First-principles data

According to HISS, Y at the Ca position in AgCaGe2 in Pnma, no. 62 (1 in 8) has a density of states within about 0.4 eV of the Fermi level of 0.196 states/eV per atom. At the PBEsol level, the (100) facet of MoV in P4/nmm, no. 129 (12.2 Å film) shows a work function of 4.04 eV. At the MGGAC level, the (010) facet of AlAu in Pnma, no. 62 (7.0 Å film) shows a work function of 4.35 eV. At the HSE06+D3(BJ) level, a two-dimensional crystal of Pt3VS2Se6 in Pm, no. 6 (1 layer) (remark: doubtful: it includes the strain energy of another functional's geometry) shows an energy of formation of -0.34 eV per atom. According to LDA, NiCu2Al in I-4m2 has a volume of 11.2 Å³ per atom. At the r²SCAN level, a neutral Ru vacancy in Al3RuTa2 in P63/mmc, no. 194 (36-atom cell, from the pure elements) shows a defect formation energy of 2.68 eV. According to HISS, Bi at the Ge position (site 2 of 2) in ordered Sn0.25Ge0.75O2 in C2, no. 5 (1 in 6) (remark: doubtful) has a computed widest gap near the Fermi level of 2.282 eV. At the r²SCAN level, Ca at the La position in LaMg4Ba3 in P4/mmm, no. 123 (1 in 4) shows a substitution energy of 0.08 eV. According to r²SCAN, Ni at the Pd position (10-fold site) in SnPdSc in P-62c, no. 190 (1 in 12) has a density of states within about 0.4 eV of the Fermi level of 0.369 states/eV per atom. According to PET-OMat-S (machine-learned potential), the (11-20) facet of Co2Sb3 in R-3c, no. 167 (9.6 Å film) has a surface energy of 0.91 J/m². According to BEEF-vdW, the (11-20) facet of Cu7Pd2 in P-31m, no. 162 (9.0 Å film) has a density of states within about 0.2 eV of the Fermi level of 0.336 states/eV per atom. According to r2SCAN+rVV10, Ni3PdCo2 in C2/m, no. 12 (remark: doubtful: it includes the strain energy of another functional's geometry) has an energy of formation of 0.05 eV per atom. At the PBEsol level, ordered In0.5Al0.5Se in P-1, no. 2 shows a lowest optical phonon at the zone centre (negative if imaginary) of 14.77 cm⁻¹. According to r2SCAN+rVV10, Ga substituting for Al (next to 9 Al and 3 Cu) in CoCuAl4 in P3m1 (1 in 16) (remark: doubtful: it includes the strain energy of another functional's geometry) has a substitution energy of 0.18 eV. According to r²SCAN, a neutral Pt vacancy (next to 6 Fe, 2 Ni and 4 Pt) in Ni2Pt5CoFe2 in P2/m, no. 10 (40-atom cell) has a density of states within about 0.4 eV of the Fermi level of 0.707 states/eV per atom, a spin polarisation near the Fermi level of -56.17 %, a net spin moment of the cell of 49.54 μB and a largest spin moment on one atom of 3.422 μB. According to HSE06, the (110) facet of MoZr2Mg in P4/mmm, no. 123 (9.6 Å film) has a computed band gap of 0.00 eV. According to PBEsol, the (100) facet of InAu8 in C2/m, no. 12 (17.2 Å film) has a density of states within about 0.2 eV of the Fermi level of 0.307 states/eV per atom. According to r²SCAN, Al substituting for Cd (site 2 of 3) in Mg3Cd3SSe5 in Cm (1 in 9) has a lattice constant a of 15.56 Å, a lattice constant b of 4.257 Å, a lattice constant c of 10.07 Å, a mean distance from the doped site to its 4 nearest neighbours of 2.429 Å and a change in volume per atom of -0.364 %. According to r²SCAN, Er at the Cd position in zinc blende CdSe (1 in 16) has a computed widest gap near the Fermi level of 1.158 eV and a computed gap between filled and empty levels of 0.000 eV. Measurements on undoped CdSe (zincblende, F-43m) find a band gap of 1.7 eV (300 K). At the r²SCAN level, a neutral Cu vacancy in Pt7Cu2 in P-31m (27-atom cell, Pt-rich) shows a defect formation energy of 0.76 eV. According to PBEsol, BaPd8P2 in C2/m (remark: without LO-TO splitting) has a top optical phonon of 370 cm⁻¹. According to PBEsol, Pd3Ti5 in P4/mmm, no. 123 (remark: without LO-TO splitting) has a top optical phonon of 307 cm⁻¹. At the LDA level, CaLi2I4 in C2/m, no. 12 shows a mean electronic relative permittivity of 3.468 and a long-wavelength refractive index (mean over directions) of 1.862. At the HSE06 level, Al6Ni in R-3, no. 148 shows a density of states within about 0.4 eV of the Fermi level of 0.295 states/eV per atom.